Computed values

compound, space group, system, functional, remark, result
K3BAs2, C2/c, Ge on As's site, r2SCAN+rVV10 with HSE06 band edges, further charges may be stable, (-1/0) CTL above the VBM 1.43 eV; (-1/0) CTL below the CBM 0.68 eV
trigonal lithium holmium antimonide (Li3HoSb2), #164, "Mg_Ho center, at the chemical potential limit most favorable to the defect", r2SCAN with HSE06 band edges, -, defect formation energy at mid-gap 0.40 eV
α-VO(TeO3), -, "(001) surface, outermost layer O, subsurface OTe, from the bulk band edges", r2SCAN+U, -, E_vac − E_CBM 4.3 eV
orthorhombic calcium zirconium oxide (Ca2ZrO4), #55, H_i center, DD-RSH-CAM, -, (-1/+1) CTL above the VBM 4.68 eV; (-1/+1) CTL below the CBM 2.27 eV
hafnium silicate (HfSiO4), -, "interstitial H (H_i) diffusion, zircon-type, singly positive", DFT (r2SCAN), this method missed its lab check, activation energy for migration along [0 0 1] 0.38 eV
BaCu4S3, Cmcm, "Mg on Cu's site, site 8f at 0 0.5 0.13", r2SCAN with HSE06 band edges, "The perfect crystal gains by a distortion that a defect or a carrier set off in another calculation, so it is probably unstable at 0 K, and these numbers are for the undistorted form", (0/+1) CTL above the VBM 0.87 eV; (0/+1) CTL below the CBM 0.01 eV
orthorhombic thulium orthoferrite (TmFeO3), #62, "(001) surface, outermost layer O, subsurface 2 O and Tm, from the bulk band edges", r2SCAN+U, 4f levels left out, ionization energy 5.5 eV
BaSiO3, P212121, "F on O's site, site 4a at 0.24 0.61 0.83, in the growth that favours it most", r2SCAN with HSE06 band edges, -, energy of formation for net charge +1 with the electron chemical potential at the VBM -3.00 eV; energy of formation for net charge 0 with the electron chemical potential at the VBM 2.48 eV; energy of formation for net charge -1 with the electron chemical potential at the VBM 6.24 eV